First-principles data

With r2SCAN+rVV10, we obtain for 2D layered perovskite caesium antimony iodide a mean Bader basin volume (Cs) of 42.7 Å³, a mean Bader basin volume (Sb) of 22.6 Å³ and a mean Bader basin volume (I) of 50.9 Å³.
With r2SCAN, we obtain for PrPd2Ga intermetallic (Pnma) an interband ε2 (3 eV) of 12 and an interband ε2 (5 eV) of 6.6.